Formula  Space group  System  Theory  Remark  Result
ScFePd6  Fm-3m  -  r2SCAN  -  density 10.20 g/cm³; energy above competing phases 24 meV/atom; cohesive energy 4.65 eV/atom; states at Fermi level 0.49 per eV per atom
tetragonal Pd40CrMg8Sb7  No. 139  no spin  r2SCAN  -  density 9.51 g/cm³; cohesive energy 3.99 eV/atom; states at Fermi level 0.337 per eV per atom
monoclinic Co3HfSi2(100) surface  No. 12  -  r2SCAN  on the second side of (100), with the saddle 0.65 eV below the gas  barrier to splitting gaseous H2O in r2SCAN 0.00 eV
rhombohedral Pt7Ba3B2  No. 166  -  r2SCAN  -  formation energy -0.76 eV/atom
Tb3Si2S8I  C2/c  (20-1) surface  r2SCAN  4f levels left out  ionization potential 6.71 eV
CO2  Cmce  -  r2SCAN+rVV10  -  magnetic moment 0.00 μB/atom
orthorhombic In2Mg5Sr  No. 71  -  r2SCAN+rVV10  -  formation energy -0.21 eV/atom
monoclinic YSe2H2Br  No. 11  -  HSE06+D3  relaxed again to a volume 9% smaller than its try's  bulk modulus in HSE06 29 GPa; shear modulus in HSE06 14 GPa; Young's modulus in HSE06 35 GPa
Sr2CuO4  I4/mmm  -  r2SCAN+rVV10  with most of the surface rearranged  elongation of the equilibrium shape 1; flatness of the equilibrium shape 1.35; share of the equilibrium shape on its main form of face 50 %; mean surface energy of the equilibrium shape 1.033 J/m²; formation energy of a 5 nm particle -1.984 eV per atom; sphericity of the equilibrium shape 0.91
rhombohedral CuRb3Se2  No. 167  -  HSE06  -  computed least direct gap 2.85 eV
rhombohedral YBrF2  No. 166  -  r2SCAN  -  bulk modulus 33 GPa
GeSiTe3  P21/c  -  r2SCAN+rVV10  -  formation energy 0.01 eV/atom